Formula & System & Theory & Remark & Result \\
\hline
Ga$_2$O$_3$ in the amorphous phase & Ga atom (with a share of the trapped electrons; neighbours O at 1.88, 1.89 and 1.95 Å; nearest metal Ga at 2.41 Å; 2.83 Å from the defect) at interstitial H (charge -1; as a hydroxyl; nearest metals Ga at 2.4 Å, Ga at 2.6 Å, Ga at 2.8 Å, Ga at 2.8 Å and Ga at 2.9 Å) & HSE06 on r2SCAN geometries & such values missed their lab check; a learned potential made the glass; metals trap two of the electrons & NQCC C_Q for Ga-71 22.9 MHz; η (EFG) 0.79 \\
a-Ga-Zn-O (cation ratio Ga:Zn = 5:1) & Ga atom (bonded to 4 O; to 5 O without the defect; 2.37 Å from the defect) at an O vacancy with one H 3.9 Å away (charge +1; as H on metal; the missing O was bonded to 3 Ga; the metals nearest to the vacant site are Ga at 1.8 Å, Ga at 2.1 Å, Ga at 2.4 Å, Ga at 2.9 Å and Ga at 3.2 Å) & HSE06 on r2SCAN geometries & such values missed their lab check; a learned potential made the glass & NQCC C_Q for Ga-71 12.2 MHz \\
a-In-Ga-O (cation ratio In:Ga = 1:2) & Ga atom (bonded to 5 O at 1.85 to 2.06 Å) (the lower in coupling of 2 such), non-defective cell, melt-quench realization 5 & r2SCAN & such values missed their lab check; a learned potential made the glass & NQCC C_Q for Ga-71 -21.3 MHz; η (EFG) 0.33 \\
a-In-Ga-O (cation ratio In:Ga = 1:5) & Ga atom (neighbours O at 1.86, 1.92, 1.93 and 2.15 Å; H at 1.54 Å; nearest metal Ga at 3.04 Å; 1.54 Å from the defect) at interstitial H (charge -1; as H on metal; nearest metals Ga at 1.5 Å, Ga at 2.3 Å, Ga at 2.9 Å, Ga at 3.3 Å and In at 3.4 Å) & LAK on r2SCAN geometries & such values missed their lab check; a learned potential made the glass; usually not the lowest form at this charge & NQCC C_Q for Ga-71 -33.6 MHz; η (EFG) 0.36 \\
amorphous In-Ga-Zn oxide (In:Ga:Zn = 1:4:1) & Ga atom (bonded to 4 O; 3.30 Å from the defect) at interstitial H (charge -1; as a hydroxyl; nearest metals Ga at 2.4 Å, Zn at 2.4 Å, Ga at 2.5 Å, Ga at 2.5 Å and In at 2.8 Å) & HSE06 on r2SCAN geometries & such values missed their lab check; a learned potential made the glass; metals trap two of the electrons, and in HSE06 such forms are almost never as stable as charge +1 & NQCC C_Q for Ga-71 -13.2 MHz \\
a-Ga-Zn-O (cation ratio Ga:Zn = 1:2) & Ga atom (neighbours O at 1.82, 1.88 and 1.88 Å; H at 1.59 Å; nearest metal Zn at 2.82 Å; 1.59 Å from the defect) at interstitial H (charge -1; as H on metal; nearest metals Ga at 1.6 Å, Zn at 1.7 Å, Zn at 2.8 Å, Ga at 3.1 Å and Zn at 3.4 Å) & LAK on r2SCAN geometries & such values missed their lab check; a learned potential made the glass; usually not the lowest form at this charge; includes a lasting rearrangement of the glass & NQCC C_Q for Ga-71 9.5 MHz; η (EFG) 0.33 \\
a-Ga-Zn-O (cation ratio Ga:Zn = 2:1) & Ga atom (bonded to 4 O at 1.80 to 1.89 Å) (the lower in coupling of 2 such), non-defective cell, melt-quench realization 3 & r2SCAN & such values missed their lab check; a learned potential made the glass & NQCC C_Q for Ga-71 -16.2 MHz; η (EFG) 0.83 \\
amorphous In-Ga-Zn-O (In:Ga:Zn = 2:3:1) & Ga atom (bonded to 5 O; 2.68 Å from the defect) at interstitial H (charge -1; as a hydroxyl; nearest metals Zn at 2.4 Å, In at 2.5 Å, In at 2.5 Å, Ga at 2.7 Å and Ga at 2.7 Å) & LAK on r2SCAN geometries & such values missed their lab check; a learned potential made the glass; metals trap two of the electrons, and in HSE06 such forms are almost never as stable as charge +1 & NQCC C_Q for Ga-71 19.9 MHz \\
a-Ga-Zn-O (cation ratio Ga:Zn = 1:1) & Ga atom (with a share of the trapped electrons; neighbours O at 1.86, 1.91 and 1.91 Å; nearest metal Zn at 2.57 Å; 1.55 Å from the defect) at an O vacancy (charge 0; the missing O was bonded to 1 Ga and 2 Zn; nearest metals Ga at 1.5 Å, Zn at 1.6 Å, Zn at 1.7 Å, Zn at 3.5 Å and Zn at 3.6 Å) & r2SCAN & such values missed their lab check; a learned potential made the glass & NQCC C_Q for Ga-71 -21.4 MHz; η (EFG) 0.49 \\